DFT results

At the DFT-PBEsol level, rhombohedral LaAuPdIn (R3m, no. 160) shows an electron-phonon resistivity at 300 K of 32.7 micro-ohm cm.
At the DFT-PBEsol level, hexagonal FeTe (P63/mmc, no. 194) shows an electronic DOS in a window of about ±0.2 eV centered on the Fermi energy of 0.850 states/eV per atom, an average v_F of 3.358 10⁵ m/s, a spin polarisation in the vicinity of the Fermi level of -6.87 % and a maximum local spin moment of 1.513 μ_B. Measurements on FeTe (P4/nmm) find an ordered moment of 2 μB (for Fe).
At the DFT-PBEsol level, tetragonal BaLa2ZnTe5 (I4/mcm, no. 140) shows a C44 of 17.54 GPa, a polycrystalline Poisson's ratio ν (Hill average) of 0.302, a polycrystalline longitudinal sound velocity of 3.234 km s⁻¹, a transverse acoustic velocity v_T in polycrystalline form of 1.723 km s⁻¹ and a Debye characteristic temperature from elastic data of 180.9 K.
According to PET-OMat-S (machine-learned potential), cubic TiCrNiAl (F-43m, no. 216) has a polycrystalline longitudinal sound velocity of 6.199 km s⁻¹, a transverse acoustic velocity v_T in polycrystalline form of 3.224 km s⁻¹ and a Debye characteristic temperature from elastic data of 453.8 K.
According to DFT-PBEsol, cubic HfPdAgAl (F-43m, no. 216) (in the unit cell of HfPdAgIn) has an electron-phonon resistivity at 300 K of 53.3 micro-ohm cm.
At the DFT-r2SCAN level, PdNiGe (P4/nmm) shows a volume per atom of 13.5 Å3/atom.
At the PET-MAD-S 1.6 (machine-learned potential) level, orthorhombic Cd2HgSTe2 (Imm2, no. 44) shows a compression modulus of 43 GPa.
According to DFT-HSE06, orthorhombic Si2N2O (Cmc21, no. 36) (ε_[001] = -1%, uniaxial) has a calculated direct band gap of 6.635 eV.
According to DFT-HSE06, ZrPt2In (Pmmm) has a formation energy per atom of -0.94 eV per atom.
According to DFT-PBEsol, rhombohedral ZrMo4VN6 (R3, no. 146) (in the unit cell of ZrNb4VN6) has a calculated band gap of 0.00 eV.
According to DFT (LDA), tetragonal HfZrSn2Te8 (I-4m2, no. 119) has an electronic DOS in a window of about ±0.4 eV centered on the Fermi energy of 0.370 states/eV per atom.
According to DFT-PBEsol, tetragonal Ba2Au2CoO2Se2 (I4/mmm, no. 139) (in the unit cell of Ba2Ag2CoO2Se2) (remark: without LO-TO splitting) has a highest optical phonon frequency at Γ of 389 1/cm.
At the DFT-HSE06 level, cubic Ca2AgCd (Fm-3m, no. 225) (in the unit cell of Ca2AgIn) shows a calculated band gap of 0.00 eV.
According to DFT-PBEsol, BaSr3Ni4Si4 (I4mm) has a volume per atom of 23.2 Å3/atom.
At the DFT-PBEsol level, SrMgTl2 (Fm-3m) shows a polycrystalline longitudinal sound velocity of 2.687 km s⁻¹, a transverse acoustic velocity v_T in polycrystalline form of 1.388 km s⁻¹ and a Debye characteristic temperature from elastic data of 153.4 K.
According to DFT-PBEsol, tetragonal RuRh2Pt (I-4m2, no. 119) (ε_[001] = +1%, uniaxial) has a lowest Γ-point phonon frequency excluding acoustic modes (imaginary reported as negative) of 161.0 1/cm.